Calculated properties

| compound | space group | system | theory | result |
|---|---|---|---|---|
| orthorhombic BaN2Si | Cmce, No. 64 | - | r2SCAN with HSE06 band edges | p-type limit of EF − EV 0.09 eV; depth of the n-type pinning level below EC 0.67 eV |
| defect spinel O8Ti3Zn2 | - | (100) slab, Zn-terminated, with TiO4 beneath | r2SCAN | filled surface-state position with respect to the VB maximum 0.24 eV; isotropic part of the surface stress tensor (positive for tension) 0.0 N/m |
| 2H-MoS2 | P63/mmc | S vacancy | DD-RSH-CAM | zero-phonon line energy E_ZPL for capture of a hole by the defect with charge -1 0.81 eV; Franck–Condon shift for hole capture at charge -1 0.10 eV; average phonon energy ⟨ħω⟩ for hole trapping at a defect of charge -1 28 meV; lower bound on the Huang–Rhys factor S for hole capture in charge state -1 3.7; classical hole capture barrier (q = -1) 1.18 eV; luminescence band maximum for radiative capture of a hole by the defect with charge -1 0.70 eV |
| monoclinic B2Ba2ClO6Yb | P2_1/m, No. 11 | (101) slab, Cl-terminated, with 2 O beneath, from the bulk band edges | r2SCAN | CBM depth below vacuum 5.14 eV |